Computed values

compound	functional	result
Al(CH3CH(CH3)O)(N(CH3)2) adsorbed on Al-terminated Al3Ti(110)	rev-vdW-DF2	C–O bond distance in the adsorbate 1.46 Å; Al–N bond distance in the adsorbate 1.94 Å; C–N bond distance in the adsorbate 1.48 Å
Al(CH<sub>3</sub>O)Cl<sub>2</sub>(ads) on Al<sub>3</sub>Ta(110) with Al termination	rev-vdW-DF2	C–O bond distance in the adsorbate 1.44 Å; r<sub>max</sub>(Al–Cl), adsorbate-internal bonds 2.33 Å